DFT results

compound & system & functional & remark & interatomic distance between bonded Ir and H atoms [Å] & shortest Ir-Ir bond distance [Å] & largest bonded Ir–Ir distance [Å] & distance from surface Ir to the bonded Al atom of the adsorbate [Å] \\
\hline
Ir(111), with a quarter layer of O in fcc hollows (2×2) & surface Ir atom (bonded to H and 9 Ir, and to Al of the adsorbate; 1.1 Å below the adsorbate-free surface's top heavy atom) beside reacted AlHMe2 (split into CH3Al (on Ir and O), H (on Ir) and CH3 (on O)), coverage 0.98 per nm² & r2SCAN+rVV10 & other products may be lower & 1.62 & 2.72 & 2.77 & 2.55 \\